FeBa₂O₃ (Immm, no. 71) by PBEsol (remark: doubtful) => volume 16.5 Å³/atom
CdZn3O4 (R3m), at 3 GPa by r2SCAN => volume 12.5 Å³/atom
Zr₂N (R-3m, no. 166) by PBEsol => density of states within about 0.2 eV of the Fermi level 0.677 states/eV per atom, mean Fermi velocity 4.069 10⁵ m/s, shear modulus (Hill average) 34.09 GPa, Young's modulus (Hill average) 95.32 GPa, elastic constant C11 287.4 GPa, elastic constant C12 101.9 GPa
CuLuSrSe₃ (Cmcm, no. 63) by PBEsol => energy of formation -1.53 eV/atom
ZrSe₅ (Cmcm, no. 63) by optPBE-vdW => energy of formation -0.71 eV/atom
GaHfCo₂ (P4/mmm, no. 123) by LDA (remark: doubtful: it includes the strain energy of another functional's geometry) => energy of mixing from CoGa and CoHf in the Pm-3m structure -90.03 meV/atom
MgB₂GeN₄ (I-42m, no. 121), -1.2% uniaxial strain along [100] by HISS => computed band gap 5.12 eV
H₃OCl (R3m, no. 160) by HSE06+D3 => lowest optical phonon at the zone centre (negative if imaginary) 179.6 cm⁻¹
LuNbO4 (P4/nbm) by PBEsol (remark: doubtful: the cell is unstable against strain in DFT) => elastic constant C11 260.3 GPa, elastic constant C12 81.80 GPa, elastic constant C13 114.1 GPa, elastic constant C33 362.1 GPa, elastic constant C44 -84.26 GPa
KLiCdSe2 (P3m1) by HSE06 => computed band gap 2.07 eV
ordered InP₀.₈As₀.₂ (I-4, no. 82) by GFN1-xTB (tight binding) => lowest optical phonon at the zone centre (negative if imaginary) 58.74 cm⁻¹
Sr₃SiO (Imma, no. 74) by r²SCAN+D3(BJ) => mean electron mass 0.13 m_e